Calculated properties

Zn₄P₆N₁₂Te (space group I4̄3m), at 600 K; r²SCAN; frequency at 50% cumulative lattice thermal conductivity for 100 nm grains: 120 cm⁻¹; frequency at 90% cumulative lattice thermal conductivity for 100 nm grains: 509 cm⁻¹
BaAuAlSn2 (space group I4mm); r²SCAN; gold electric field gradient (Vzz): -10.2 ×10²¹ V/m²; ηQ(Au): 0.00